Simulation summary

| Crystal | Symmetry | System | Functional | Formation enthalpy [eV/atom] |
|---|---|---|---|---|
| Zr₄BN₃ | Pm3̄m | no spin | r2SCAN | -1.67 |